Calculated properties

| compound | symmetry | system | theory | remark | result |
|---|---|---|---|---|---|
| Cd2HgZn3S6 | Pm | neutral Hg-on-Cd antisite (site 2 of 2), 24-atom cell, from the pure elements | DFT (LDA) | doubtful: it includes the strain energy of another functional's geometry | defect formation energy 0.6 eV |
| Ba3OsRu2Rh3P6 | F222, no. 22 | - | BEEF-vdW | doubtful: it includes the strain energy of another functional's geometry | formation energy -0.9 eV/atom |
| Rb2TiCl4Br2 | I4/mmm, no. 139 | (101) surface plane, 11.7 Å film | DFT (PBEsol) | - | surface formation energy 0.1 J m⁻² |
| TiWSi | Pnma | - | r²SCAN+SOC | - | mean density of states in a window of roughly ±0.4 eV centred on EF 0.424 states/eV per atom |
| Sr2RuGaN | P4/mmm, no. 123 | neutral nitrogen-on-gallium antisite (N(Ga)), 30-atom cell | rev-vdW-DF2 | - | mean density of states in a window of roughly ±0.4 eV centred on EF 0.532 states/eV per atom |
| ScZrRuIr | F-43m, no. 216 | (110) surface plane, 4.5 Å film | optB88-vdW | - | mean density of states in a window of roughly ±0.2 eV centred on EF 0.474 states/eV per atom |
| Co3PtAl4 | P4/mmm, no. 123 | germanium-on-aluminum substitution (Ge(Al)), 1 in 16 | DFT (PBEsol) | - | energy of substitution 1.1 eV |
| PdAuIn | R-3m, no. 166 | (11-20) surface plane, 8.8 Å film | DFT (PBEsol) | - | work function 4.5 eV |
| LiVTiSe4 | Cm, no. 8 | (010) surface plane, 8.7 Å film | MACE-MPA-0 (machine-learned potential) | - | surface formation energy 0.4 J m⁻² |
| TiSi3O8 | P3m1, no. 156 | - | LAK | - | calculated band gap Eg 5.0 eV |
| Ni2As | Fm-3m, no. 225 | iron-on-nickel substitution (Fe(Ni)), 1 in 16 | DFT (r2SCAN) | - | energy of substitution 0.4 eV |
| GaAlAsSb | Pmm2, no. 25 | (100) surface plane, 18.8 Å film | DFT (PBEsol) | - | ionisation energy 4.7 eV |
| BaPtGa3 | I4mm, no. 107 | neutral gallium-on-platinum antisite (Ga(Pt)), 25-atom cell | DFT (r2SCAN) | - | average outward breathing displacement of the defect's nearest neighbours 0.076 Å; maximum host-atom displacement 0.165 Å |
| InGa5P6 | P-4m2, no. 115 | neutral gallium-site vacancy (V(Ga)) (site 1 of 3), 24-atom cell, from the pure elements | PET-OMat-S+D3(BJ) (machine-learned potential) | - | defect formation energy 4.3 eV |
| LaRhGa | - | (10-10)-oriented film, about 12 Å thick (on the ordered crystal's own axes), with Zr for the outermost La | DFT (r2SCAN) | - | mean density of states in a window of roughly ±0.2 eV centred on EF 0.597 states/eV per atom |
| Ca3RhCu | Pmmn, no. 59 | (001) surface plane, 12.9 Å film | HISS | - | calculated band gap Eg 0.0 eV |